* TlCuSc2O4 (thallium copper scandium oxide) (P-3m1, #164): HSEsol V/N 13.3 Å^3/atom
* TaO(AsO4) (Cc, #9): r²SCAN+D4 V/N 13.3 Å^3/atom